Calculated properties

Q: What does hybrid DFT (HSE06) give for a (11-20) film of MgZn2P2 (about 8 Å thick (on the ordered crystal's own axes), with Cu for the outermost Zn)?
A: The calculated VBM–CBM gap is 0.00 eV.

Q: What does DFT-PBEsol give for a neutral tin vacancy in HfSn2SiO8 in Immm (24-atom supercell, referenced to the pure elements) (remark: doubtful)?
A: The energy of formation is 10.95 eV.

Task: estimate the DFT (r2SCAN) result for a neutral copper self-interstitial in NaMgCuF6 in P312 (27-atom supercell, referenced to the pure elements) (remark: doubtful).
Answer: energy of formation -2.02 eV

Task: estimate the DFT-PBEsol result for Ga2Al2NP3 in R3m.
Answer: calculated ε(lowest unoccupied) − ε(highest occupied) 0.000 eV

Task: estimate the MACE-MPA-0 (machine-learned potential) result for a neutral oxygen interstitial defect in Cd6SeTe5 in P1 (24-atom supercell, referenced to the pure elements).
Answer: energy of formation -0.24 eV

Task: estimate the HSEsol result for a (11-20)-oriented surface of Ru2CoCu in P-6m2 (7.8 Å thick layer) (remark: doubtful).
Answer: electron work function 4.25 eV

Q: What does DFT (r2SCAN) give for a neutral gallium vacancy (13-fold site) in HfV6Ga6 in Immm (supercell of 26 atoms)?
A: The average nearest-neighbor outward relaxation at the defect site is 0.001 Å and the maximum host-atom displacement is 0.084 Å.

As measured, undoped Sc2S3 (Fddd) has a band gap of 2.8 eV.
Q: What does B1WC give for a substitutional gallium impurity at the scandium site (site 2 of 2) in Sc2S3 (scandium sesquisulfide) in Fddd (1 in every 16 substituted)?
A: The calculated maximum gap around the Fermi energy is 1.801 eV and the calculated ε(lowest unoccupied) − ε(highest occupied) is 1.801 eV.

Task: estimate the DFT-PBEsol result for La3Ni4Ga2 in C2/m.
Answer: formation energy from the elements -0.50 eV atom⁻¹

Q: What does DFT (r2SCAN) give for a substitutional nitrogen impurity at the oxygen site (site 1 of 4) in HfVO4 in C2/m (1 in every 24 substituted)?
A: The lattice parameter a is 12.73 Å, the b-axis lattice constant is 3.835 Å, the c lattice constant is 6.673 Å, the average distance from the dopant site to its 3 nearest neighbors is 2.006 Å and the change in cell volume per atom is -0.172 %.

Task: estimate the mTASK result for an atomically thin sheet of SnSSe in C2/m (1-layer slab).
Answer: electron affinity 4.70 eV

Q: What does SevenNet-0 (machine-learned potential) give for ScFeGe in I4/mmm (remark: doubtful: it relaxed to a cell whose proportions differ from the given one's by over 8%)?
A: The elastic stiffness constant C44 is 23.13 GPa, the ν (Hill average) is 0.350, the polycrystalline P-wave velocity is 4.784 km s⁻¹, the transverse elastic wave velocity in the polycrystal is 2.300 km s⁻¹ and the θD from the mean sound velocity is 304.6 K.

Task: estimate the HSE12s result for IrCu2Al4 in Cmmm.
Answer: average DOS within approximately ±0.4 eV of the Fermi level 0.194 states/eV per atom

Q: What does r2SCAN+SOC give for a neutral copper vacancy in Pt7Cu2 in P-31m (27-atom cell, Pt-rich growth conditions) (remark: doubtful: it includes the strain energy of another functional's geometry)?
A: The energy of formation is 0.83 eV.

Q: What does rVV10 give for Mo2SSeTe2 in Cm?
A: The direction-averaged hole mass mh (harmonic mean) is 1.263 m_e, the Voigt–Reuss–Hill shear modulus is 21.94 GPa, the Hill Young's modulus EH is 56.78 GPa and the ν (Hill average) is 0.294.

Task: estimate the r2SCAN+D3(BJ)-ATM result for a substitutional titanium impurity at the zinc site in stannite Cu2ZnSiTe4 (1 in every 5 substituted).
Answer: total magnetization of the cell 2 μ_B and max. atomic spin moment ms 1.596 μ_B

Task: estimate the DFT (LDA) result for PdNi2AuIn6 in Pm.
Answer: average DOS within approximately ±0.4 eV of the Fermi level 0.289 states/eV per atom

Task: estimate the PET-MAD-S 1.6 (machine-learned potential) result for a (100)-oriented surface of TiB (titanium monoboride) in Cmcm (4.9 Å thick layer).
Answer: surface energy 3.76 J m-2

Task: estimate the PBEsol+D3(BJ) result for B7N5P2 in R3m.
Answer: average DOS within approximately ±0.4 eV of the Fermi level 0.059 states/eV per atom

Task: estimate the optB88-vdW result for Al substituting for Si in TiRuSi in Pnma (1 in 8) (remark: doubtful: it includes the strain energy of another functional's geometry).
Answer: substitution energy 0.80 eV

Task: estimate the hybrid DFT (HSE06) result for PtZn in Pmmn.
Answer: average DOS within approximately ±0.4 eV of the Fermi level 0.259 states/eV per atom

Q: What does DFT (r2SCAN) give for a (110)-oriented surface of La2NSeF in C2/m (15.1 Å thick layer)?
A: The electron affinity is 2.02 eV.

Task: estimate the PET-OMat-S (machine-learned potential) result for Co12CuPd3 in P-6m2.
Answer: elastic stiffness constant C44 63.91 GPa, highest Γ-point phonon frequency of the simulation cell 320.0 cm^-1, mixing enthalpy with respect to P-6m2 Co3Cu and P-6m2 Co3Pd -6.828 meV per atom, ν (Hill average) 0.305, polycrystalline P-wave velocity 5.422 km s⁻¹ and transverse elastic wave velocity in the polycrystal 2.871 km s⁻¹

Q: What does vdW-DF-cx give for a (10-10) film of AuGa (about 10 Å thick)?
A: The calculated VBM–CBM gap is 0.00 eV.